Calculated properties

Mo(CO)6 adsorbed on a full inhibitor layer of HCOOH (bound by HCOOH + OH* → CHO2* + H2O; 4.1 per nm²), less one molecule per cell, on amorphous SiO2 with 4.1 OH per nm² (1.45 nm² cell) was studied in transition-state theory on ωB97M-V//r²SCAN+rVV10 (remark: not checked against measurements; one patch of a glass that a learned potential made; the slab has a lower form; with estimated vibrations), where its Arrhenius activation energy of molecular desorption at 250 °C equals 0.84 eV, its common logarithm of k_des in s⁻¹ for the molecularly adsorbed species leaving intact at 150 °C equals 6.4, its common logarithm of k_des in s⁻¹ for the molecularly adsorbed species leaving intact at 250 °C equals 8.3 and its common logarithm of k_des in s⁻¹ for the molecularly adsorbed species leaving intact at 350 °C equals 9.6.